Simulation summary

B3LYP-D4/C-PCM with no outer waters predicts that the aqueous [Co(C₃H₄N₂)₃(H₂O)₃]²⁺ ion (octahedral, quartet, ligand bound by 3 ring N, protonated at ring N ×3; ligand, in any protonation state: imidazole) has a highest harmonic frequency of 3837 cm-1.

r2SCAN molecular dynamics predicts that one impact of a neutral 5 eV H atom on NH₂- and NH-containing a-Si₃N₄ in a rearranged atomic configuration (incident along the normal, aimed at a point 0.1 Å from the highest Si atom, on a line that passes 0.60 Å from H 0.7 Å above the top and 0.66 Å from N at the top, slab at 0 K) (remark: not checked against measurements; one trajectory, not a mean; a learned potential made the glass) has a kinetic energy of the H ejected from the front of 1.43 eV and an exit angle of the H ejected from the front (from the normal) of 83 degrees.

HISS gives Pd on Ge's site in diamond-cubic Ge (Fd-3m) (net spin 1 μB at charge +1 and 0 μB at charge 0) (remark: the spin is unsure) a configuration coordinate displacement ΔQ for the +1/0 transition of 2.87 amu^½ Å and a maximum displacement of any atom between the q = +1 and q = 0 geometries of 0.11 Å.

r2SCAN ΔSCF on r2SCAN+rVV10 geometries gives a Cl atom (bonded to 3 Rh of the surface; one of 2 alike) of the adsorbed product of the step SiH2Cl* → SiH2* + Cl* (earlier: SiH2Cl2 dissociates at its bond to Cl) on bare Rh(111) (coverage 1.01 per nm²) (remark: its lab check passed, but had no case like this; the product may have lower forms) a Cl 2p3/2 core-level binding energy relative to EF (calibrated against one experimental peak) of 198.52 eV.

DD-PBE0 on HSE06 geometries predicts that S_N–Mg_Al in wurtzite aluminium nitride (charge +1, spin 1/2, about Cs symmetry, nucleus: Al with 4 N at 1.86 to 1.96 Å, 1.96 Å from the atom with the most spin) has an e²qQ/h of ²⁷Al of 10.8 MHz and a Voronoi atomic spin population ρ of 0.003 electrons.

r2SCAN on r2SCAN+rVV10 geometries predicts that one Ne atom in glassy TiSi₂O₆ (at one cell's bottleneck, in a ring of 3 Ti, 4 Si and 7 O atoms, centred 2.22 Å from the nearest atom of the undisturbed glass, closest contact Ne to O 2.40 Å) (remark: not checked against measurements; a learned potential made the glass) has a gas permeation barrier, taken as the maximum insertion energy along the easiest path through the glass with respect to the free gas of 0.51 eV.

r2SCAN+rVV10//rev-vdW-DF2 gives CH₂CH₂C(O)CHCCCH(a) → CH₂CH₂CO(a) + CHCCCH(a) on the iridium (100) surface (remark: the same calculation in rev-vdW-DF2 missed its lab check; close to its periodic image, so may depend on the cell's size; the barrier may be too low, as DFT didn't follow the whole path) an Ea from the adsorbed reactant of 0.69 eV.

r2SCAN with half a core hole predicts that an O atom (neighbours Ga at 1.89 Å (which has 5 O), Ga at 1.91 Å (5 O), In at 2.20 Å (6 O)) in amorphous In-Ga-O with In:Ga = 1:2 (defect-free, quenched sample 3, 1 eV broadening, energy scale calibrated to ZnO's measured peak) (remark: such values missed their lab check; a learned potential made the glass) has a X-ray absorption onset E_onset at the O K edge (0.25 Mb criterion) of 532.26 eV, an intensity-weighted mean energy of the O K-edge absorption (528–548 eV) of 539.11 eV, a position of the 1st of 4 absorption peaks at the O K edge of 534.2 eV, a photon energy of O K-edge absorption peak 2 of 4 of 537.2 eV, an O K-edge XANES peak position (peak 3 of 4) of 539.6 eV and an energy of the 4th of 4 peaks in the oxygen K-edge X-ray absorption spectrum of 546.2 eV.

HSE06 predicts that As on Ga's site with added H near the interface of Al2O3 on cation-terminated In0.5Ga0.5As(001) (3.1 Å into the In0.5Ga0.5As from interface 1, the upper cation-terminated (001) face of In0.5Ga0.5As against Al2O3) (remark: one site in one model; the defect moves or rebonds away from this site; the passivant doesn't stay bonded at the defect; not checked against measurements) has a binding energy of H (positive for bound) referenced to the H interstitial 7.3 Å deep in In₀.₅Ga₀.₅As, EF at the conduction-band minimum of In₀.₅Ga₀.₅As of 0.89 eV.

r²SCAN predicts that an In atom (bonded to 6 O; to 5 O without the defect; 3.13 Å from the defect) at two interstitial H from a split H2 (charge 0; as one H on metal and a hydroxyl; the metals nearest to either H are In at 1.9 Å, In at 2.1 Å, In at 2.6 Å, In at 2.6 Å and In at 3.1 Å) in non-crystalline In₂O₃ (remark: not checked against measurements; a learned potential made the glass; includes a lasting rearrangement of the glass; with the core hole its sign may differ) has an initial-state In 1s core-level shift (CLS) from the mean In binding energy in the defect-free film of -0.02 eV and a defect-induced initial-state shift in the In 1s binding energy of the same atom of -0.27 eV.

r²SCAN predicts that an In atom (bonded to 5 O and 1 H; to 6 O without the defect; 2.29 Å from the defect) at an O vacancy holding two H (charge +2; as one H on metal and a hydroxyl; the missing O was bonded to 3 In; nearest metals In at 2.0 Å, In at 2.3 Å, In at 2.7 Å, Zn at 2.8 Å and In at 3.5 Å) in amorphous In-Zn-O with In:Zn = 5:1 (remark: not checked against measurements; a learned potential made the glass; without the cell's charged background, about 0.2 eV higher per unit of positive charge; with the core hole its sign may differ) has an initial-state In 1s core-level shift (CLS) from the mean In binding energy in the defect-free film of 0.34 eV and a defect-induced initial-state shift in the In 1s binding energy of the same atom of 0.89 eV.

r²SCAN predicts that the 12 Zn atoms in non-crystalline In–Ga–Zn oxide with [In]:[Ga]:[Zn] = 1:4:1 (defect-free, quenched sample 4) (remark: not checked against measurements; a learned potential made the glass) has an average initial-state Zn 1s binding energy shift of the 8 atoms coordinated by 4 O, relative to the average over all Zn atoms of 0.06 eV and an average initial-state Zn 1s binding energy shift of the 3 atoms coordinated by 5 O, relative to the average over all Zn atoms of -0.25 eV.

harmonic transition-state theory on r2SCAN+rVV10//rev-vdW-DF2 predicts that the reaction Ru(hfac)2(CO)2* → Ru(hfac)2(CO)* + CO* on Ru(0001) precovered with 23.9 B per nm² (1.59 nm² cell, hfac: hexafluoroacetylacetonate) (remark: the same calculation in rev-vdW-DF2 missed its lab check on clean surfaces' barriers; the barrier may be too high, as the path starts above the reactants' lowest state; the search may have missed a lower arrangement of the layer; may be too fast, as any rise to the separated fragments isn't counted) has a lg(k_fwd/s⁻¹) at 200 °C of -3.4, a lg(k_fwd/s⁻¹) at 300 °C of -0.5, a lg(k_fwd/s⁻¹) at 400 °C of 1.5 and a log₁₀ of the surface reaction probability per collision from the gas phase at 300 °C of -9.0.

HSE06-D3(BJ)//r2SCAN+rVV10 predicts that the ligand transfer O* + WOF4 → O-WOF3* + F*, which hands F to a top Hf atom (originally bonded to 6 O) on unmodified (1̄11) face of monoclinic-phase HfO₂ (1.31 nm² cell) (remark: not checked against measurements; a higher saddle may lie on the way; the saddle covers only part of the step; the saddle may be that of another motion) has an activation barrier relative to the adsorbed state of 0.49 eV, a TS energy relative to separated reactants of -2.84 eV and a backward reaction barrier of 0.17 eV.

rev-vdW-DF2 gives the band of the symmetric C-H stretch of CH3 bonded to Si (2 modes per cell) at the reacting site before the step O-H* + O-SiMe2(NMe2)* → (O)2SiMe2* + HNMe2 (earlier: SiMe2(NMe2)2 binds at O-H and loses NMe2 as HNMe2) on amorphous InGaZnO₄ surface model (OH coverage = 6.9 nm⁻²) (1.2 nm² cell) (remark: such values missed their lab check in r2SCAN+rVV10; one small patch, and a learned potential made the glass) an ω_harm (intensity-weighted mean) of 2922 cm-1.

rev-vdW-DF2 predicts that the band of the Si-O stretch of OH bonded to Si (mixed with the motion of the slab's own bonds; the lower in wavenumber of 2 such; one mode per cell) at the reacting site after the step O-SiMe3* + HfCl4 → O-HfCl3* + SiMe3Cl (earlier: SiMe3(NMe2) binds at O-H and loses NMe2 as HNMe2) on OH-terminated α-cristobalite SiO₂(101) with 4.9 single Si-OH groups per nm² (1.6 nm² cell) (remark: such values missed their lab check in r2SCAN+rVV10; the product may have lower forms) has a harmonic normal-mode frequency of 903 cm-1.

r2SCAN+rVV10 predicts that the reaction CoCp(CO)2 → Co(C5H5)(CO)* + CO* (dissociative adsorption) on bare Ag(111) (1.15 nm² cell) has a Bader charge of the reacting Co atom at the transition state of 0.62 e and a Bader charge of the reacting C atom at the transition state of 1.03 e.

r2SCAN on HSE06 geometries predicts that Al on La's site next to N on O's site in hexagonal La2O3 (P-3m1) (charge 0, spin 1/2, on the O site with 6 La at a mean 2.73 Å, about Cs symmetry, nucleus: La with 6 O at 2.38 to 2.75 Å and 1 N at 2.70 Å, 2.7 Å from the atom with the most spin, mean of 2 alike) (remark: this charge is never the stable one; the isotropic part lacks core polarization) has a ¹³⁹La isotropic hyperfine coupling constant of -19.8 MHz and a lanthanum-139 axial hyperfine parameter b (with A∥ = a + 2b) of 2.95 MHz.

r²SCAN gives MgZnO2 (Pmc21) with Ga on 12.5% of the Zn sites (2.6×10²¹ cm⁻³) (ordered alloy, periodic array of neutral dopants, at the undoped r2SCAN lattice) (remark: not checked against measurements) a mean Δa/a0 (free cell) of 0.321 %, a lattice strain along a if the cell were freed of 0.255 %, a Δb/b₀ on relaxing the cell of 0.241 %, an eigenstrain along the c axis of 0.467 %, a linear lattice strain per unit dopant concentration of 1.21 Å³ and a calculated band gap change due to dopant-induced lattice strain alone of -0.033 eV.

ωB97X-D3(BJ) predicts that the gas-phase abstraction Rh(C2H4)2(acac) + NH2 → Rh(CH3C(O)CHC(CH2)O)(C2H4)2 + NH3 (acac: acetylacetonate) has an entropy change of the reaction at 298 K and 1 bar of 0.1 J/(mol K) and a reaction zero-point energy change ΔE_ZPE of 5.2 kJ/mol.

TASK on r2SCAN geometries predicts that Te-substituted AlSb (F-43m, 3.12% Te occupancy on the Sb site, 5.4×10²⁰ cm⁻³) (periodic array of neutral dopants, at the undoped r2SCAN+rVV10 lattice, no spin-orbit coupling) (remark: not checked against measurements) has a v_doped/v_undoped (band velocity at the Fermi surface, supercell folding corrected) of 0.99, a spectral weight retained by the unfolded band at EF of 91 %, a relative Te weight in the band's Fermi-surface states of 4.1 % and a site-projected band weight at the Fermi surface (replaced atom, before doping) of 1.8 %.

LAK on r2SCAN geometries gives an O atom (bonded to 1 Ga and 3 Zn; 3.90 Å from the defect) at interstitial H (charge +1; as a hydroxyl; nearest metals Zn at 2.3 Å, Zn at 2.4 Å, Ga at 2.6 Å, Zn at 2.7 Å and Zn at 3.1 Å) in amorphous Ga-Zn-O with Ga:Zn = 1:2 (remark: such values missed their lab check; a learned potential made the glass; includes a lasting rearrangement of the glass; the sign means little, as η is near 1) an oxygen-17 quadrupolar coupling C_Q of -2.97 MHz.

r2SCAN ΔSCF on r2SCAN+rVV10 geometries predicts that a surface Zr atom (bonded to 6 O, and to I of the adsorbate; 1.5 Å below the adsorbate-free surface's top heavy atom; one of 2 alike) beside intact adsorbed HfI4 on hydroxylated (1̄11) surface of monoclinic ZrO₂ with 4.5 bridging OH groups per nm² (coverage 0.75 per nm²) (remark: its lab check passed, but had no case like this; a bond of the surface opens; less sure for a transition metal in a compound) has a XPS chemical shift of Zr 3d5/2 from the substrate component of 0.07 eV, a Zr 3d5/2 core-level shift excluding final-state screening, relative to the same line of the substrate of 0.13 eV and a final-state relaxation term in BE(Zr 3d5/2) − BE(substrate Zr 3d5/2) of -0.06 eV.

ωB97M-V/C-PCM//B3LYP-D4 gives OH⁻(aq) with N(CH₃)₄⁺(aq) cleaving the Si-Si bond of SiH-Si at a corner of a ten-atom silicon cluster capped with H modelling a (111) surface (3 further explicit waters, etchant at 1 mol/L, its parts already together, associative path) (remark: this method missed its lab check; no saddle was found, so a constrained structure stands in for it) a Gibbs free energy of TS2 (Si–Si bond cleavage) relative to the separated reactants at 25 °C of 26.4 kJ/mol.